Calculated properties

formula & space group & system & theory & remark & result \\
\hline
InGa$_3$Al$_2$Sb$_6$ & #156 & - & GGA-PBEsol & - & formation enthalpy -0.1 eV per atom \\
ordered NiS$_{0.5}$Se$_{0.5}$ & #166 & - & TPSS & - & average volume per atom 14 Å^3/atom \\
ordered Ge$_{0.6}$Si$_{0.4}$ & #160 & under biaxial strain of +1.5% in the (100) plane & GGA-PBE & - & calculated smallest direct gap 0.421 eV \\
Ga$_2$AlSb$_3$ & #44 & at p = 6 GPa & GGA-PBE & - & frequency of the lowest Γ-point optical mode (negative values denote imaginary frequencies) 49.55 cm^-1 \\
Ti$_3$Co$_3$Ge$_2$Si & #174 & under biaxial strain of +1% in the (0001) plane & SCAN & - & electronic density of states near the Fermi level (within about 0.2 eV) 0.736 states/eV per atom \\
NdFeSi & #129 & ε$_{biax}$ = -4.5% in the (001) plane, all other strains zero & MACE-MPA-0 (machine-learned potential) & - & energy relative to the unstrained structure 54.21 meV/atom; mean in-plane normal stress in the tension-positive convention -10.96 GPa \\
GeSiO4 & Cmmm & - & r²SCAN & - & average volume per atom 9 Å^3/atom \\
BP & - & sheet & HSEsol & - & calculated band gap 1.4 eV \\
TiTaVSi$_6$ & #3 & - & revTPSS & doubtful: it includes the strain energy of another functional's geometry & formation enthalpy -0.7 eV per atom \\
Zn$_4$S$_2$SeTe & #156 & P3m1 site ordering, fraction of unlike pairs = 40% & PET-MAD-S 1.6+D3(BJ) (machine-learned potential) & - & energy difference ΔE with respect to the P3m1 arrangement having 20% dissimilar-atom pairs 1.226 meV/atom \\
CuZnNI & #160 & - & r²SCAN & - & average volume per atom 17 Å^3/atom \\
PdZnAl & #216 & - & GGA-PBEsol & without LO-TO splitting & highest-frequency Γ mode without LO–TO splitting 254 cm^-1 \\